First-principles data

At the r2SCAN level, H in an interstitial position complexed with B incorporated on the Mg sublattice in magnesium oxide (charge 0, C3v symmetry, local vibrational mode: the 2nd highest of 4, a bend or wag of H across its bond to B, 2-fold degenerate) shows a deuterium isotopic shift Δν in the harmonic approximation (D substituted for the defect H) of -320.7 1/cm and a harmonic H/D frequency ratio with the defect's H replaced by D of 1.358.

At the r2SCAN level, C on O's site next to interstitial H in monoclinic HfO2 [P21/c] (charge +3, at a 3-fold site of O, C1 symmetry, local vibrational mode: the 4th highest of 5) (remark: its lab check passed, but had no case like this) shows a harmonic isotope shift ν(¹³C) − ν(¹²C) for substitution of the defect C atom of -21.9 1/cm and a Δω_harm (¹⁶O → ¹⁸O at an O site 1.43 Å from the defect C) of -13.7 1/cm.

According to r2SCAN, C incorporated on the Si sublattice complexed with C incorporated on the Si sublattice in β-silicon nitride (charge +1, Cs symmetry, local vibrational mode: the 3rd highest of 5, in a phonon gap) (remark: its lab check passed, but had no case like this) has a Δω_harm (¹²C→¹³C at both defect C atoms) of -5.5 1/cm.

At the r2SCAN level, H in an interstitial position in molybdenite (molybdenum disulfide) [P63/mmc] (2H polytype, at the measured lattice, charge -1, Cs symmetry, local vibrational mode: the 2nd highest of 3, a bend or wag of H across its bond to S) shows a deuterium isotopic shift Δν in the harmonic approximation (D substituted for the defect H) of -218.7 1/cm, a harmonic H/D frequency ratio with the defect's H replaced by D of 1.394 and a vibrational isotope shift Δν in the harmonic approximation with one S lying 1.43 Å from the defect's H changed from ³²S to ³⁴S of -0.5 1/cm.

At the r2SCAN level, H in an interstitial position complexed with Fe incorporated on the Ga sublattice in gallium nitride (charge 0, Cs symmetry, local vibrational mode: the 4th highest of 4, mostly of atoms other than the defect's H, in a phonon gap) (remark: its lab check passed, but had no case like this) shows a deuterium isotopic shift Δν in the harmonic approximation (D substituted for the defect H) of -11.0 1/cm, a harmonic H/D frequency ratio with the defect's H replaced by D of 1.023 and a harmonic wavenumber shift Δν for ¹⁵N-for-¹⁴N substitution at one nitrogen atom 1.03 Å from the defect's hydrogen of -12.6 1/cm.

At the r2SCAN level, H in an interstitial position complexed with As incorporated on the Si sublattice in low quartz (silica) (charge 0, C1 symmetry, local vibrational mode: the highest of 4, mainly a stretch of O-H) shows a deuterium isotopic shift Δν in the harmonic approximation (D substituted for the defect H) of -971.5 1/cm, a harmonic H/D frequency ratio with the defect's H replaced by D of 1.372 and a Δω_harm (¹⁶O → ¹⁸O at an O site 0.97 Å from the defect H) of -11.9 1/cm.

At the r2SCAN level, N incorporated on the O sublattice complexed with C incorporated on the O sublattice in bixbyite indium oxide [Ia-3] (charge +3, C1 symmetry, local vibrational mode: the 5th highest of 7) (remark: its lab check passed, but had no case like this) shows a harmonic ¹⁴N → ¹⁵N isotope shift for the defect N atom of -14.6 1/cm and a harmonic isotope shift ν(¹³C) − ν(¹²C) for substitution of the defect C atom of -1.8 1/cm.

At the r2SCAN level, C on O's site next to Nb on Zr's site in monoclinic ZrO2 [P21/c] (charge -1, at a 4-fold site of O, C1 symmetry, local vibrational mode: the only one, mainly a stretch of Nb-C) (remark: its lab check passed, but had no case like this) shows a harmonic isotope shift ν(¹³C) − ν(¹²C) for substitution of the defect C atom of -27.9 1/cm.

At the r2SCAN level, H in an interstitial position in rutile tin dioxide (charge +1, Cs symmetry, local vibrational mode: the highest of 3, mainly a stretch of O-H) (remark: rough, as the stretch pulls hard on its neighbours) shows a deuterium isotopic shift Δν in the harmonic approximation (D substituted for the defect H) of -913.6 1/cm, a harmonic H/D frequency ratio with the defect's H replaced by D of 1.374 and a Δω_harm (¹⁶O → ¹⁸O at an O site 0.99 Å from the defect H) of -11.0 1/cm.

At the r2SCAN level, a C interstitial complexed with a C interstitial in 4H-silicon carbide (4H polytype, charge 0, Cs symmetry, local vibrational mode: the 3rd highest of 7, mainly a stretch of C-C) shows a Δω_harm (¹²C→¹³C at both defect C atoms) of -29.9 1/cm and a harmonic isotope shift ν(¹³C) − ν(¹²C) for one C neighbor 1.44 Å from the defect's C of -17.7 1/cm.

According to r2SCAN, a F vacancy complexed with O incorporated on the F sublattice in fluorite calcium fluoride (charge 0, C2v symmetry, local vibrational mode: the highest of 3) has a harmonic ¹⁶O → ¹⁸O isotope shift for the defect O atom of -20.8 1/cm.

At the r2SCAN level, F in an interstitial position complexed with a B substitutional in silicon (charge 0, C1 but nearly Cs symmetry, local vibrational mode: the 3rd highest of 4) shows a ¹¹B→¹⁰B isotope shift of the harmonic frequency for the defect's B atom of 23.4 1/cm.

At the r2SCAN level, C in an interstitial position in β-gallium oxide [C2/m] (charge +2, C1 symmetry, local vibrational mode: the 3rd highest of 3) (remark: its lab check passed, but had no case like this; may lie within the host's longitudinal optical band) shows a harmonic isotope shift ν(¹³C) − ν(¹²C) for substitution of the defect C atom of -5.3 1/cm.

According to r2SCAN, H in an interstitial position complexed with Si incorporated on the As sublattice in gallium arsenide (charge 0, nearly C3v symmetry, local vibrational mode: the highest of 6, mainly a stretch of Si-H) (remark: rough, as the stretch pulls hard on its neighbours) has a deuterium isotopic shift Δν in the harmonic approximation (D substituted for the defect H) of -631.3 1/cm and a harmonic H/D frequency ratio with the defect's H replaced by D of 1.403.

According to r2SCAN, an O vacancy complexed with N incorporated on the O sublattice in α-alumina (charge +1, C1 symmetry, local vibrational mode: the only one) (remark: its lab check passed, but had no case like this) has a harmonic ¹⁴N → ¹⁵N isotope shift for the defect N atom of -22.0 1/cm.

According to r2SCAN, N on Ge's site next to Si on Ge's site in diamond-cubic Ge [Fd-3m] (at the measured lattice, charge +1, C3v symmetry, local vibrational mode: the 3rd highest of 4, shared by the defect's N and Si, 2-fold degenerate) has a harmonic vibrational frequency shift on substituting ³⁰Si for the defect's ²⁸Si of -3.2 1/cm and a harmonic ¹⁴N → ¹⁵N isotope shift for the defect N atom of -4.0 1/cm.